Calculated properties

BaRuO4F (space group P-1) / r2SCAN / mean Bader basin volume (Ba) 24.4 Å³ / mean Bader basin volume (Ru) 11.7 Å³ / mean Bader basin volume (O) 16.3 Å³ / mean Bader basin volume (F) 14.7 Å³
Rb6SeI2Br2 (space group C2/m) / r2SCAN+rVV10 / mean Bader basin volume (Rb) 30.7 Å³ / mean Bader basin volume (Se) 55.7 Å³ / mean Bader basin volume (I) 64.2 Å³ / mean Bader basin volume (Br) 49.4 Å³
BaAcCrO4 (space group I4mm) / r2SCAN+U / net moment 0.00 μB/atom
TlBi2Br7 (space group P-1) / r2SCAN+rVV10 / electrons per atom (filled shells, Tl 6s) 2.0 / band centre from the valence band top (filled shells, Tl 6s) -3.22 eV / electrons per atom (filled shells, Tl 6p) 0.8 / electrons per atom (filled shells, Bi 6s) 2.0 / band centre from the valence band top (filled shells, Bi 6s) -9.46 eV / electrons per atom (filled shells, Bi 6p) 2.0
Sc2CuAl3 (space group P63/mmc) / r2SCAN / volume 17.0 Å³/atom
CoIr (space group Pnma) / r2SCAN / calculated band gap 0.00 eV
C4H16Cl2N2O10 (space group P21/c) / r2SCAN+rVV10 / electrons per atom (filled shells, N 2p) 3.6 / band centre from the valence band top (filled shells, N 2p) -6.28 eV / electrons per atom (filled shells, Cl 3p) 1.4 / band centre from the valence band top (filled shells, Cl 3p) -7.00 eV
C7HClKNO4 (space group P21/c) / r2SCAN+rVV10 / volume 13.1 Å³/atom